| Compound | Symmetry | Method | Computed electronic band gap [eV] |
|---|---|---|---|
| Cu₃Co₂Pt₄ | C2/m | PBEsol+DMFT | 0.00 |